Calculations on V3SCl7 (space group P3m1, trigonal) with r²SCAN+rVV10 yield a calculated density of 3.07 g/cc, an energy relative to the most stable decomposition products of 16 meV per atom and a cohesive energy of 4.07 eV per atom. With r²SCAN, intrinsic part, bands filled at 300 K, we obtain for La2O (space group P4/mmm) an unconventional spin Hall conductivity (r²SCAN, spin polarisation along the spin flow) of 36 ħ/e S/cm and an intrinsic spin Hall conductivity calculated with r²SCAN of 8 ħ/e S/cm. Calculations on HfNi12Zn3 (space group P4/mmm) with r2SCAN yield a width of the hyperbolic energy window of 0.00 eV, a CIELAB chroma of 4, a lightness L* of 82, an a* (redness/greenness) of 2, a CIELAB yellow-blue coordinate b* of 3 and a lowest of the three principal plasma energies of 2.44 eV. With r²SCAN+U, we obtain for forsterite (Mg2SiO4) (space group Pnma, orthorhombic) a four-phonon contribution to the total scattering rate of heat-carrying phonons at 300 K (BTE, r2SCAN+U) of 4.0 %. Calculations on the (110) surface plane of Ti5SiSb2 (space group I4/mcm, tetragonal) with r2SCAN yield a work function Φ of 4.10 eV. Calculations on LaNiSi2 (space group Cmcm, orthorhombic) with r2SCAN yield a formation energy per atom of -0.82 eV per atom. Calculations on YSc4Zr (space group Amm2) with PBEsol yield a total magnetic moment per atom of 0.00 μB per atom. With r2SCAN, we obtain for MgHf3N (space group Cmcm, orthorhombic) a bulk modulus B0 of 123 GPa.